amorphous In-Ga-Zn oxide (In:Ga:Zn = 2:1:1), O atom (bonded to 2 In, 1 Ga and 1 Zn; 3.33 Å from the defect) at an O vacancy holding one H (charge -1; as H on metal; the missing O was bonded to 3 In and 1 Zn; nearest metals Ga at 1.6 Å, In at 1.7 Å, In at 2.4 Å, Zn at 3.0 Å and In at 3.6 Å) by LAK on r2SCAN geometries (remark: such values missed their lab check; a learned potential made the glass; metals trap two of the electrons, and in HSE06 such forms are almost never as stable as charge +1) => ¹⁷O quadrupole coupling constant (C_Q) 1.31 MHz